DFT results

PET-MAD-S 1.6+D3(BJ) (machine-learned potential) run on Cd4Mg3Se2Te5 [R3m], on the lattice of Hg4Mg3Se2Te5 (remark: without LO-TO splitting) finished: top optical phonon = 306 cm⁻¹
evGW0@r2SCAN run on RbNaMgO2 [#15], +3% (001) biaxial strain finished: calculated smallest direct gap = 5.116 eV
WC run on ZrTiGe [P-62m] finished: density of states within about 0.2 eV of the Fermi level = 0.655 states/eV per atom
LDA run on ScGe2NbO8 [#119] finished: volume = 11.2 Å³ per atom